First-principles data

Calculations on an O atom (neighbours Zn at 1.96 Å (which has 4 O), Zn at 1.99 Å (4 O), In at 2.12 Å (5 O), Zn at 2.19 Å (5 O)) in amorphous indium zinc oxide with an atomic In:Zn ratio of 1:5 (defect-free, quenched sample 1, rearranged to a lower form, 1 eV broadening, energy scale calibrated to ZnO's measured peak) with r²SCAN with a full core hole (remark: not checked against measurements; a learned potential made the glass) yield an O K-edge XAS peak cross-section (1st of 3 peaks) of 1.00 Mb, an O K-edge XAS intensity at the top of peak 2 of 3 (as a cross section) of 0.88 Mb and a σ_peak (O K-edge XAS, peak 3 of 3) of 0.38 Mb.

With r2SCAN meta-GGA, we obtain for an O atom (neighbours Ga at 1.82 Å (which has 4 O), Ga at 1.84 Å (4 O), Zn at 2.01 Å (4 O); 2.84 Å from the defect) at an O vacancy holding one H (charge +1; as H on metal; the missing O was bonded to 2 Ga and 1 Zn; nearest metals Ga at 1.8 Å, Zn at 2.0 Å, Ga at 2.8 Å, Ga at 3.5 Å and Ga at 3.6 Å) in amorphous gallium zinc oxide with an atomic Ga:Zn ratio of 1:1 (remark: not checked against measurements; a learned potential made the glass; without the cell's charged background, about 0.2 eV higher per unit of positive charge; with the core hole its sign may differ) an initial-state O 1s binding energy relative to the average for oxygen in the defect-free film of 0.18 eV and an initial-state O 1s core-level shift (CLS) from the same atom's binding energy in the pristine structure of 0.44 eV.

Calculations on a surface Ir atom (bonded to 9 Ir, and to C and 2 Co of the adsorbate; level with the adsorbate-free surface's top heavy atom) beside reacted dicobalt hexacarbonyl tert-butylacetylene (split into C10H9Co2O4 (on Ir), 2 × CO (on Ir) and H (on Ir)) on pristine Ir(111) (coverage 0.63 per nm²) with r²SCAN on r²SCAN+rVV10 geometries (remark: other products may be lower) yield a Bader charge on Ir in the ground state of -0.14 e and a QTAIM charge of Ir in the presence of the core hole, including the hole's charge of -0.29 e.

With RPBE at r²SCAN's lattice, we obtain for Si on In's site next to Zn on Ga's site in CuAu-I ordered InGaAs2 (space group P-4m2) (In and Ga in alternate (001) planes (the real alloy is mostly random), charge 0, C1 symmetry, local vibrational mode: the 2nd highest of 3) a harmonic vibrational frequency (64-site supercell, single k-point) of 358 cm⁻¹.

Calculations on the product complex of the gas-phase ligand exchange Ni(acac)2 + SiH2I2 → Ni(acac)I + SiH2IOC(CH3)(CHC(CH3)(O)) (triplet; acac: acetylacetonate) with PBE0-D3(BJ)//ωB97X-D3(BJ) (remark: not checked against measurements; a ground state's spin is unsure) yield a ΔH_298 with respect to the isolated reactants of -92.9 kJ/mol.

Calculations on an ordered alloy with sulfur at a site fraction x = 1/16 on the tungsten sublattice of W (space group Im-3m) (neutral W15S cell of symmetry P4mm, in tension along [100], other stresses relaxed) with r2SCAN meta-GGA (remark: the cell distorts with no load, and only one orientation of that was followed) yield a [010] lateral strain at a longitudinal tensile strain of 11.2% of -3.0 %, a [010] lateral strain at a longitudinal tensile strain of 12.5% of -3.4 %, a [010] lateral strain at a longitudinal tensile strain of 15% of -4.2 %, a [010] lateral strain at a longitudinal tensile strain of 17.5% of -4.9 % and a [010] lateral strain at a longitudinal tensile strain of 20% of -5.7 %.

Calculations on an In atom (bonded to 6 O; 2.44 Å from the defect) at interstitial H (charge +1; as a hydroxyl; nearest metals Zn at 2.3 Å, In at 2.4 Å, In at 2.4 Å, In at 2.6 Å and In at 3.7 Å) in amorphous indium zinc oxide with an atomic In:Zn ratio of 5:1 with HSE06 on r²SCAN geometries (remark: such values missed their lab check, which had only other elements; a learned potential made the glass) yield a ¹¹⁵In nuclear quadrupole coupling constant (C_Q) of 230 MHz.

Calculations on solid C18H54AsN3Si6 (SMILES C[Si](C)(C)N([As](N([Si](C)(C)C)[Si](C)(C)C)N([Si](C)(C)C)[Si](C)(C)C)[Si](C)(C)C) (molecular crystal, space group P21/c, 4 formula units per primitive cell, an ordered model of a disordered crystal) with r²SCAN-D4//rev-vdW-DF2 (remark: the same calculation in rev-vdW-DF2 missed its lab check on differences between like compounds) yield a sublimation energy excluding zero-point and thermal contributions of 116.5 kJ/mol, a Δ_subH at 298 K (approximated by static Δ_subE − 2RT) of 111.5 kJ/mol and a dispersion component (D4) of the static energy of sublimation of 92.8 kJ/mol.

With RPBE//rev-vdW-DF2, we obtain for the reaction CH3OH* → CH2OH* + H* on Ru(0001) precovered with 5.9 CH3 per nm² (1.02 nm² cell) (remark: the reactant is unbound in this method, so this means little) a barrier height from the adsorbed reactant to the transition state of 0.91 eV.

With ωB97X-D3(BJ), we obtain for In(CH3)3 + HBr → In(CH3)2Br + CH4 (gas-phase protonolysis) a bond length r(In–C) (reactant 1, reacting bond) of 2.15 angstrom, a first-reactant Mayer bond order for the In–C bond that undergoes reaction of 1.03, an In Hirshfeld charge (first reactant) of 0.60 e, an internuclear distance of the reacting H–Br bond in the second reactant of 1.42 angstrom and a MBO(H–Br) for the reacting bond in the second reactant of 0.99.

Calculations on a dangling bond on an In atom bonded to two P and one O, close to the interface of In-terminated InP(001) with Al2O3 (0.4 Å into the InP from interface 2, the lower cation-terminated (001) face of InP against Al2O3, total charge +1, reaction: In-H + H in a bond of the channel → bare In + H2) with HSE06 + transition-state theory with a kT/h prefactor (remark: one path at one site in one model; the bonds that change differ from those named; the reactants have a lower arrangement; not checked against measurements) yield a log10 of the zero-point-energy-corrected forward reaction frequency in Hz (s⁻¹) at 125 °C of 5.5 and a log10 of the zero-point-energy-corrected forward reaction frequency in Hz (s⁻¹) at 400 °C of 8.7.

With r²SCAN ΔSCF, we obtain for a Ga atom (with a share of the trapped electrons; neighbours O at 1.87, 1.94 and 1.98 Å; nearest metal In at 2.69 Å; 2.42 Å from the defect) at interstitial H (charge -1; as a hydroxyl; nearest metals Ga at 2.4 Å, Ga at 2.7 Å, Ga at 2.7 Å, Zn at 2.7 Å and Zn at 2.7 Å) in a-In–Ga–Zn–O with cation ratio In:Ga:Zn = 1:3:2 (remark: not checked against measurements; a learned potential made the glass; metals trap two of the electrons, and in HSE06 such forms are almost never as stable as charge +1; includes a lasting rearrangement of the glass; without the cell's charged background, about 0.2 eV higher per unit of positive charge) a ΔEB(Ga 2p) with respect to the pristine-film Ga average of -0.09 eV.

With r²SCAN + Landauer transport, we obtain for grain-boundary Ta in fcc Cu (Σ13 symmetric tilt, plane (431), axis [-111]) (substituting for Cu, 3.07 solute atoms per nm²) (remark: this method missed its lab check on pure metals' clean boundaries; may not be converged) a RA_doped − RA_clean of 0.508 fΩ m², a RA of 0.649 fΩ m², a mean reflection coefficient for electrons of 42.9 % and a G/A (Landauer) of 0.6602 ×10¹⁵ S/m².

With r2SCAN meta-GGA, we obtain for (111) cleavage with Ta replacing Rh atoms at the fracture plane in Rh (space group Fm-3m) (4.0 Ta per nm² or 1 per 4 primitive cells of the plane, neutral cell, cut between atomic planes 2.19 Å apart) (remark: r2SCAN probably overstates the clean faces' magnetism) an energy per unit area to pull the two half-crystals rigidly apart by 0.25 Å of 0.454 J/m2, an energy per unit area to pull the two half-crystals rigidly apart by 0.45 Å of 1.135 J/m2, an energy per unit area to pull the two half-crystals rigidly apart by 0.49 Å of 1.279 J/m2, an energy per unit area to pull the two half-crystals rigidly apart by 0.65 Å of 1.849 J/m2, an energy per unit area to pull the two half-crystals rigidly apart by 0.9 Å of 2.647 J/m2 and an energy per unit area to pull the two half-crystals rigidly apart by 1.4 Å of 3.778 J/m2.

With optB88-vdW//rev-vdW-DF2, we obtain for Al(CH3) on Al-terminated D0₂₃-ZrAl3(110) (remark: the same calculation in rev-vdW-DF2 missed its lab check) a formation energy relative to Al(s), CH4(g) and H2(g) of 0.10 eV.

With ωB97X-D3(BJ), we obtain for the transition state of the gas-phase protolysis Pt(CH3)2CpF + HF → Pt(CH3)CpF2 + CH4 (singlet path) an unsigned imaginary frequency νi of 668 cm⁻¹, a bond length d_Pt–H of the additional bond between the two reacting species of 1.82 angstrom, a Pt-H Mayer bond order (extra bond between the reactants) of 0.16 and a sum of Hirshfeld charges on the atoms of the first reactant of 0.25 e.

With r2SCAN meta-GGA, we obtain for the palladium interstitial (Pd_{i}) in InN (remark: this charge state isn't settled) a minimum Pd–N interatomic distance in charge state +2 of 2.27 angstrom.

Calculations on interstitial H near the interface of amorphous HfO2 on monolayer MoS2 (0.4 Å into the monolayer MoS2 from interface 2, bonded to 1 O at charge +1, bonded to 1 Hf at charge -1) with HSE06+D3(BJ) (remark: one site in one model) yield a total spin moment in charge state 0 of 1 μB, a minimum bond length at the H atom (H–S bond), charge state 0 of 1.374 angstrom, a Q(H) from IAO analysis, charge state 0 of 0.09 e and a maximum Hirshfeld spin moment on a single atom (Mo), charge state 0 of 0.66 μB.

Calculations on a nickel substitutional on silicon (Ni_{Si}) in sinoite (N2OSi2) (charge -2, spin 1, about C1 symmetry, nucleus: N with 2 Si at 1.64 to 1.65 Å and 1 Ni at 1.93 Å, 1.93 Å from the atom with the most spin) with HSE06 hybrid DFT yield an isotropic hyperfine parameter A_iso of ¹⁴N of 2.39 MHz, a ¹⁴N dipolar HFCC A_dip (A∥ = A_iso + 2A_dip) of 1.16 MHz, a net unpaired spin inside the atomic Voronoi polyhedron of 0.039 electrons, a spin-up minus spin-down s occupation in the atom's PAW sphere of 0.002 electrons and a PAW-sphere p spin population of the atom of 0.021 electrons.

With r²SCAN ΔSCF on r²SCAN+rVV10 geometries, we obtain for an O atom (in C4H10AlO3; bonded to H, O and Al; donating an H bond to O) of the adsorbed product of the step O-AlEt2* + O3 → O-AlEt(CH2CH2-OOOH)* (earlier: AlEt3 monomer binds at O-H and loses Et as C2H6) on hydroxyl-covered (0001) face of alpha-Al2O3 bearing 15.3 bridged OH groups per square nanometre (coverage 0.73 per nm²) (remark: not checked against measurements; the product may have lower forms; less sure, as electrons probably drifted into a level that the hole pulls down) an O 1s BE shift (reference: O attached to O in O3 vapor) of -4.03 eV and a final-state contribution to the O 1s core-level shift relative to O bonded to O in gas-phase O3 of -2.03 eV.

With ωB97M-V/SMD//B3LYP-D4, we obtain for the intermediate in the aqueous cleavage of the Ge-Si bond of Ge(OH)2-Si on an edge of a ten-atom cage cut from silicon and capped with H, as on a (100) face, with Si elsewhere (a cluster model of SiGe) by water (3 further explicit waters, in pure water, direct path with no adduct; at this point: with the bond broken and a new group on the center) a q_IAO(central Ge) of 1.33 e and an intrinsic atomic orbital (IAO) charge of the departing silicon of -0.40 e.

With harmonic transition-state theory on optB88-vdW//rev-vdW-DF2, we obtain for the reaction NiCp(NO)* → Ni(NO)* + (Cp)* on Al/Ni-terminated NiAl(110) precovered with 6.4 CH3 per nm² (0.94 nm² cell) (remark: the same calculation in rev-vdW-DF2 missed its lab check on clean surfaces' barriers; a lower path may have been missed; only an estimate, as no saddle converged; may be too fast, as any rise to the separated fragments isn't counted) a log10 of the rate constant of the forward reaction in s⁻¹ at 200 °C of -9.6, a log10 of the rate constant of the forward reaction in s⁻¹ at 300 °C of -5.2, a log10 of the rate constant of the forward reaction in s⁻¹ at 400 °C of -2.1 and a log10(reaction probability per collision from the gas) at 300 °C, site blocking by the layer ignored of -7.0.

With HSE06-D3(BJ)//r²SCAN+rVV10, we obtain for the reaction WF6 → WF5* + F* (dissociative adsorption) on bare InP(110) facet (1.47 nm² cell) (remark: r2SCAN+rVV10 missed its lab check on barriers) an activation barrier from the adsorbed state of 0.79 eV, an apparent barrier referenced to separated reactants of -0.07 eV, an Ea,rev of 0.42 eV and an Ea,overall (largest energy increase from any state to a later one) of 0.79 eV.

Calculations on a lanthanum–magnesium defect pair (La_{Hf}–Mg_{Hf}) in o-HfO2 (space group Pca2_1) (charge 0, spin 1/2, about C1 symmetry, nucleus: Hf with 7 O at 2.03 to 2.26 Å, 2.11 Å from the atom with the most spin) with HSE06 hybrid DFT (remark: the electron may be partly the host's own; the isotropic part lacks core polarization) yield a ¹⁷⁷Hf A-tensor eigenvalue of smallest magnitude of -19.5 MHz, an intermediate-magnitude principal value of the ¹⁷⁷Hf hyperfine tensor of -20.2 MHz and a ¹⁷⁷Hf HFC principal value Aii (greatest in magnitude) of -22.1 MHz.

Calculations on a copper substitutional on carbon (Cu_{C}) in CN4Si2 (space group Aea2) with HSE06 hybrid DFT (remark: this method missed its lab check) yield a maximum stable charge state of 1 e.

With r2SCAN meta-GGA, we obtain for the manganese interstitial (Mn_{i}) in S3SeZn4 (space group P-43m) (an ordered alloy) (remark: a lower state may be missing) an unpaired electron count at charge +2 of 5, an unpaired electron count at charge +1 of 4, an unpaired electron count at charge 0 of 3, an unpaired electron count at charge -1 of 4, a μ_Mn in the PAW sphere at defect charge state q = +2 of 4.20 μB and a μ_Mn in the PAW sphere at defect charge state q = +1 of 3.75 μB.

With r²SCAN+rVV10, we obtain for the reaction O-H* + SiH3(NiPr2) → O-SiH3* + HNiPr2 (first ligand exchange) on hydroxylated MgO(111), with 13.1 bridging OH per nm² (0.91 nm² cell) a product bond length r(Si–O) for the newly formed bond of 1.60 angstrom.

With RPBE//r²SCAN+rVV10, we obtain for the etch step (*N)2SiF2 + HF(g) + HF(g) → (*N)SiF3 + *NH + HF(g) (HF breaking the Si-N back bond, with a second HF as the proton's relay; once the site has reacted with 1 HF) on (10-10) surface of β-Si3N4 terminated by NH2 (4.5 nm⁻²) and NH (4.5 nm⁻²) (1.32 nm² cell) (remark: not checked against measurements; other bonds change too) a ΔE on going from isolated reactants to isolated products at the preferred site among those tested of -0.79 eV.

Calculations on a dangling bond of N3≡Ga• type near the SiO2 interface with both polar faces of Al0.25Ga0.75N (0.6 Å into the Al0.25Ga0.75N from interface 1, the metal face, (0001), of Al0.25Ga0.75N against SiO2, total charge 0, reaction: among the atoms of Ga-H + H′2, a step that breaks Ga-H and H-H and forms Ga-O and H-H) with r2SCAN meta-GGA (remark: one path at one site in one model; the H2 is bound to the site; the products have a lower arrangement; not checked against measurements) yield a ΔE_rxn of 0.53 eV.

Calculations on an O atom (neighbours Ga at 1.90 Å (which has 5 O), Ga at 1.98 Å (4 O), In at 2.11 Å (5 O), Zn at 2.20 Å (5 O); 2.47 Å from the defect) at an O vacancy (charge 0; the missing O was bonded to 2 In and 2 Ga; nearest metals Ga at 1.6 Å, In at 1.8 Å, In at 2.5 Å, Ga at 2.8 Å and Zn at 2.9 Å) in a-In–Ga–Zn–O with cation ratio In:Ga:Zn = 2:3:1 with r²SCAN with a full core hole (remark: such values missed their lab check; a learned potential made the glass) yield a defect-induced shift of the same atom's O K-edge onset of -0.51 eV and a shift in the center of gravity of the O K-edge absorption relative to the same atom without the defect of -0.50 eV.

With r²SCAN+rVV10, we obtain for one NH3 molecule in boron-doped amorphous silica (4 B per 15 Si, Si30B8O72 supercell) (at one cell's lowest site, centred 2.09 Å from the nearest atom of the undisturbed glass, closest contact N to B 1.65 Å, at rest) (remark: the glass is a bond-switching model) a highest harmonic frequency from the guest-only partial Hessian of 3510 cm⁻¹, a 2nd highest harmonic normal-mode frequency of the gas species with the glass network fixed of 3460 cm⁻¹, a 3rd highest harmonic frequency of the guest (host atoms fixed) of 3360 cm⁻¹, a 4th highest harmonic frequency of the guest (host atoms fixed) of 1640 cm⁻¹, a 5th highest harmonic frequency of the guest (host atoms fixed) of 1630 cm⁻¹ and a 6th highest harmonic frequency of the guest (host atoms fixed) of 1370 cm⁻¹.

Calculations on a single Sc impurity in organosilicate low-k glass (SiCOH) with one methyl group for each three Si (charge 0, mean over cells' lowest sites) with r2SCAN meta-GGA (remark: not checked against measurements; the glass is a bond-switching model) yield a dissolution energy relative to bulk Sc of 1.03 eV and a solution energy referenced to the isolated Sc atom of -2.98 eV.